Calculated properties

clean (-111)-oriented monoclinic ZrO2 surface, Cl atom (in Cl3Ge; bonded to Ge, and to Zr of the surface; one of 2 alike) of reacted GeCl4 (split into Cl3Ge (on O and Zr) and Cl (on Zr)), coverage 0.75 per nm²; r2SCAN on r2SCAN+rVV10 geometries (remark: other products may be lower); ground-state partial charge on Cl from Bader analysis: -0.54 e; q_Bader(Cl) with the core hole (hole charge included): 0.10 e; ΔN_Bader of the adsorbate (core-hole state minus ground state, overestimates charge transfer): 0.19; spread of the Cl 2p3/2 initial-state shifts across like atoms (highest minus lowest): 0.22 eV